DFT results

[r²SCAN with semicore states] a-InGaZnO₄ (cooling rate 270 K/ps), O atom (bonded to 1 In, 1 Ga and 2 Zn at 1.84 to 2.52 Å), quenched structure 5, no defects (remark: such values missed their lab check; a learned potential made the glass): oxygen-17 quadrupolar coupling C_Q = -2.64 MHz